Computed values

Compound  System  Functional  Remark  Lower limit of log10 of the uptake-rate ratio Pt(111)/SiO2 at 150 °C  Lower limit of log10 of the uptake-rate ratio Pt(111)/SiO2 at 250 °C  Lower limit of log10 of the uptake-rate ratio Pt(111)/SiO2 at 350 °C  Orders of magnitude by which uptake on Pt(111) is faster than on SiO2 at 150 °C, upper limit  Orders of magnitude by which uptake on Pt(111) is faster than on SiO2 at 250 °C, upper limit  Orders of magnitude by which uptake on Pt(111) is faster than on SiO2 at 350 °C, upper limit
bare Pt(111) vs. a-SiO2 (4.1 OH/nm²)  initial uptake of HfCl4 after the inhibitor butanethiol (100 Pa; a layer with a one-molecule gap in each cell wherever it stays), P_prec = 10 Pa  transition-state theory on r2SCAN+rVV10 (no better than guessing on published processes)  this method missed its lab check on sticking probabilities; first steps on ideal surfaces, not a film's selectivity; one patch of a glass that a learned potential made; the limits are for a further step that takes 1 s or no time; the slab has a lower form; this approach missed its lab check on selectivity; uptake on Pt(111) is rough  -6.8  -8.6  -9.8  0.0  -0.1  -0.2